{"compound": "trigonal Ta3Nb2CrC6", "space_group": "P3m1", "system": "neutral Cr antisite on the Ta site (Cr_Ta) (site 2 of 3), 48-atom cell, from the pure elements", "method": "DFT (PBEsol)", "defect formation energy [eV]": 2.0}
{"compound": "tetragonal VMoTaO6(100) surface", "space_group": "P-42_1m", "system": "9.5 Å film", "method": "DFT (PBEsol)", "DOS near E_F (about ±0.2 eV) [states/eV per atom]": 0.404}
{"compound": "triclinic In2SiS3", "space_group": "P-1", "system": "sheet, 3 layers", "method": "HISS", "remark": "doubtful: the k-points may have missed a band edge, or a crossing of bands", "effective mass of electrons [m₀]": 0.75}
{"compound": "α-Ti3C2Si", "system": "Nb on the Ti site (Nb_Ti) (3-fold site), 1 in 24", "method": "HSE06 hybrid DFT", "remark": "doubtful: it includes the strain energy of another functional's geometry", "ΔE_sub [eV]": 0.4}
{"compound": "monoclinic CuBSSe(010) surface", "space_group": "Cc", "system": "14.4 Å film", "method": "r2SCAN+SOC", "remark": "doubtful: it includes the strain energy of another functional's geometry", "γ_surf [J m⁻²]": 0.4}
{"compound": "tetragonal BaPtIn3", "space_group": "P4/nmm", "method": "HSE12s", "calculated bandgap energy [eV]": 0.0}
{"compound": "orthorhombic VCoNi", "space_group": "Imm2", "method": "DFT (PBEsol)", "remark": "doubtful: the cell and its end members may not have kept one structure", "alloy formation enthalpy from the Immm parent compounds VNi2 and VCo2 [meV/atom]": 14.9}
{"compound": "hexagonal Nb2Mn3Pt", "space_group": "P6_3/mmc", "system": "Pd on the Pt site (Pd_Pt), 1 in 6", "method": "HSE06 hybrid DFT", "ΔE_sub [eV]": 1.0}
{"compound": "monoclinic Mo2Ge3(001) surface", "space_group": "C2/m", "system": "8.0 Å film", "method": "DFT (PBEsol)", "electron work function [eV]": 4.7}
{"compound": "nine-layer rhombohedral barium ruthenium trioxide", "method": "WC", "DOS near E_F (about ±0.4 eV) [states/eV per atom]": 0.587}
{"compound": "orthorhombic SrMgGe3(110) surface", "space_group": "Cmcm", "system": "8.5 Å film", "method": "r2SCAN meta-GGA", "electron work function [eV]": 2.9}
{"compound": "MgV2O2F6", "space_group": "C2", "method": "PBEsol+DMFT", "largest long-lived d-shell local moment in the paramagnetic state [Bohr magnetons]": 1.009, "max. d-shell μ_inst [Bohr magnetons]": 1.534}
{"compound": "tetragonal Mg2Pd5PtB", "space_group": "I4mm", "method": "RPA@r2SCAN", "alloy formation enthalpy from the Fm-3m parent compounds Mg2Pt6B and Mg2Pd6B [meV/atom]": -4.493}
{"compound": "triclinic Rh3Ga5", "space_group": "P-1", "system": "Cd on the Ga site (Cd_Ga) (site 3 of 5), 1 in 20", "method": "r2SCAN meta-GGA", "lattice parameter along the a axis [angstrom]": 4.990, "b-axis lattice constant [angstrom]": 6.685, "c [angstrom]": 7.902, "mean distance between the dopant and its 8 nearest neighbours [angstrom]": 2.755, "volume change per atom [%]": 0.846}
{"compound": "L12 TaRh3(111) surface", "system": "13.3 Å film", "method": "r2SCAN meta-GGA", "DOS near E_F (about ±0.2 eV) [states/eV per atom]": 0.757}
{"compound": "orthorhombic TaTi3C4", "space_group": "Cmmm", "system": "Hf on the Ti site (Hf_Ti) (site 1 of 2), 1 in 12", "method": "DFT (PBEsol)", "DOS near E_F (about ±0.4 eV) [states/eV per atom]": 0.246}